DFT results

Within DD-r2SCAN, Ir incorporated on the Zr sublattice (Ir_Zr) in monoclinic ZrO2 (net spin moment: 1 μB for charge -2, 0 μB for charge -3) (remark: one charge is never the lowest (negative U); such values missed their lab check) is found to have an E_rel (q = -2, from the q = -3 geometry) of 0.89 eV, a HR factor, q = -2, starting at the q = -3 geometry of 27, a 1D effective phonon energy ħΩ, charge -2, -2/-3 CCD of 26 meV, an E_rel (q = -3, from the q = -2 geometry) of 0.97 eV, a HR factor, q = -3, starting at the q = -2 geometry of 26 and a 1D effective phonon energy ħΩ, charge -3, -2/-3 CCD of 31 meV.